First-principles data

crystal  case  theory  remark  normal component of the electric field within the film (negative if directed against the polarisation) [MV/cm]
a shorted capacitor of polar (Pca21) HfO2 (001) between Ru(0001) electrodes  8 cation planes thick, hcp Ru strained to fit the film, abrupt single-domain model, polarization counted from cubic fluorite  LDA on r²SCAN+rVV10 geometries  not checked against measurements; the electrode is strained by up to 6.4%  2.6
short-circuited VN(111)/Al0.86B0.14N(0001)/VN(111) capacitor with a wurtzite film and N-terminated electrodes  rock-salt VN contacts strained to fit a film 8 cation layers thick, ordered alloy with the less common cation in zigzag chains, single polarization domain  RPBE on r²SCAN+rVV10 geometries  not checked against measurements; an electrode reconstructed; an interface reacted; sensitive to spin  -1.1
a shorted capacitor of wurtzite Al0.86B0.14N (0001) between Si-ended NiSi2(111) electrodes  8 cation planes thick, ordered alloy with zigzag chains of the rarer cation, fluorite-type NiSi2 strained to fit the film, abrupt single-domain model  LDA on r²SCAN+rVV10 geometries  not checked against measurements; the electrode is strained by up to 5.8%; an electrode reconstructed  3.5
a shorted capacitor of polar (Pca21) ZrO2 (111) between Ru(0001) electrodes  6 cation planes thick, hcp Ru strained to fit the film, abrupt single-domain model, polarization counted from cubic fluorite, with 1/2 H added for each outermost cation at its top interface, polarized away from the top interface  TASK on r²SCAN+rVV10 geometries  not checked against measurements  0.7